Calculated properties

r2SCAN predicts that O vacancy decorated with 2 F atoms near the (001) interface of monoclinic HfO2 on amorphous SiO2 (0.6 Å into the a-SiO2 from interface 1) (remark: one site in one model; not checked against measurements) has a binding energy (positive if bound) relative to 2 separate atoms of interstitial F 4.7 Å into the amorphous SiO2 (Fermi level at the VBM of monoclinic HfO2) of 4.48 eV, a binding energy (positive if bound) relative to 2 separate atoms of interstitial F 4.7 Å into the amorphous SiO2 (Fermi level at mid-gap of monoclinic HfO2) of 4.03 eV and a binding energy (positive if bound) relative to 2 separate atoms of interstitial F 4.7 Å into the amorphous SiO2 (Fermi level at the CBM of monoclinic HfO2) of 1.66 eV.